r²SCAN predicts that CrNi₆Rh₂ intermetallic (C2/m, monoclinic) has a volume of 11.6 Å³ per atom.